First-principles data

At the scattering in proportion to the density of states in r²SCAN with spin-orbit coupling level, tetragonal CdAs2 [I4122] (temperature: 300, doping: 18) shows an n-type Seebeck coefficient S at 10¹⁸ cm⁻³ and 300 K (DOS-proportional scattering) of -286 uV/K and a Seebeck coefficient at 300 K and a hole concentration of 10¹⁸ cm⁻³ with a scattering rate proportional to the density of states of 320 uV/K.